## Ir2PdGa3 (P4/mmm, No. 123)
DFT (r2SCAN) results
energy of formation: -0.49 eV/atom

## SrAgGaGe2 (I-4m2)
OFR2 results
energy of formation: -0.35 eV/atom